DFT results

Compound  Case  Theory  r(Hf–O_carboxyl) [Å]  Hf-N(amino) bond length [Å]  Shortest Hf–O(hydroxo) bond distance [Å]  Largest Hf–O(hydroxido) bond distance [Å]  Bond length R(Hf–OH₂) [Å]
uncharged aqueous species [Hf(C3H6NO2)(OH)3(H2O)]  distorted octahedral, singlet, ligand bound by 1 amine N and 1 carboxyl O; ligand, in any protonation state: β-alaninate  B3LYP-D4/C-PCM with no outer waters  2.126  2.387  2.002  2.025  2.349